Computed values

When Ta_Mn in Ge2MnSe4 (space group R-3m) (1 in 4) is calculated with rVV10, the electronic density of states near the Fermi level (within about 0.4 eV) is 0.403 states/eV per atom, the near-EF spin polarization is 24.49 %, the total magnetic moment per cell is 10.38 Bohr magnetons and the max. atomic spin moment ms is 3.452 Bohr magnetons.

When La8Pt2S3Se2Te (space group C2/m) is calculated with r2SCAN meta-GGA, the ΔEf is -2.0 eV per atom.

We ran HSE06 hybrid DFT on the β-Ge3N4 (0001) surface (7.7 Å film) and found that its ionization potential is 6.7 eV.

When Al7La3Mg2 (space group R-3m) is calculated with DFT-LDA, the electronic density of states near the Fermi level (within about 0.4 eV) is 0.402 states/eV per atom.

When Sb_Mg in La2MgMoO6 (space group C2/m) (1 in 4) is calculated with PBEsol+DMFT, the maximum dynamically screened moment of a d shell in the paramagnetic state is 2.561 Bohr magnetons and the max. instantaneous d moment is 2.788 Bohr magnetons.

We ran HSE12 on the AlGa3InP5 (010) surface (space group Cm) (5.9 Å film) and found that its CBM depth below vacuum is 4.6 eV.

We ran r2SCAN+rVV10 on Ta_Mn in tau-AlMn (1 in 16) and found that its electronic density of states near the Fermi level (within about 0.4 eV) is 0.519 states/eV per atom, its near-EF spin polarization is -33.50 % and its max. atomic spin moment ms is 3.051 Bohr magnetons.

We ran r2SCAN meta-GGA on Au10Ga9Sb9Zn2 (space group P31m) (close pair) (remark: doubtful: the reference from which the result counts may be unsound) and found that its pair interaction energy E_int (negative values indicate attraction) is -0.159 eV.

We ran r2SCAN meta-GGA on Co4Ni8Pt (space group C2/m) and found that its volume per atom is 11 Å³/atom.

When neutral Ga_Fe in CoFeGa2Hf2Ir2 (space group P-4m2) (32-atom cell, from the pure elements) is calculated with MACE-MPA-0 (machine-learned potential), the E_f is 0.6 eV.

We ran r2SCAN meta-GGA on neutral V_Cu in CuO4S (space group Pnma) (48-atom cell) (remark: not the ground state) and found that its average outward breathing displacement of the defect's nearest neighbours is 0.122 Å and its largest displacement of a host atom is 0.220 Å.

When Ag substituting for Ni in WCo2Ni (space group P4/mmm) (1 in 8) is calculated with rev-vdW-DF2 (remark: doubtful: the average over energy may be far from the value at the Fermi level itself, and can even change the other way), the electronic density of states near the Fermi level (within about 0.4 eV) is 0.917 states/eV per atom.